DFT results

compound  symmetry  case  theory  average volume per atom [Å³ per atom]
VGeO4  I-4  -1% [001] uniaxial strain  PET-OMat-S (machine-learned potential)  19.1
Ga2Rh3Nb  P4/mmm  -  PET-OMat-S (machine-learned potential)  14.6
AuScBa2O6  Fm-3m  -  PET-MAD-S 1.6+D3(BJ) (machine-learned potential)  13.7
PbIr2Sc  Fm-3m  -  DFT-PBEsol  17.2